Computed values

magnesium indium telluride [Ama2] | MGGAC | orientationally averaged effective hole mass (harmonic average) 0.621 m_e
InGaSe2 [Pmma], sheet, 1 layer | rVV10 (remark: doubtful) | orientationally averaged effective hole mass (harmonic average) 3.876 m_e
ordered Ba₀.₅Sr₀.₅PdTe [Pc] | mBJ | orientationally averaged effective hole mass (harmonic average) 0.327 m_e
Mg₂MnBr₆ [P-31m] | r²SCAN+rVV10 (remark: doubtful) | orientationally averaged effective hole mass (harmonic average) 1.275 m_e
Ti₄N₄SO [Cm] | LMBJ (remark: doubtful) | orientationally averaged effective hole mass (harmonic average) 3.753 m_e
Hf₂ZrS₃Se₃ [P31m], sheet, 2 layers thick | rev-vdW-DF2 | orientationally averaged effective hole mass (harmonic average) 0.209 m_e
Bi₂Sb₄STe₈ [Cm] | r²SCAN+D3(BJ) | orientationally averaged effective hole mass (harmonic average) 0.140 m_e
copper zinc germanium sulfide [C2] | DFT-PBEsol | orientationally averaged effective hole mass (harmonic average) 0.333 m_e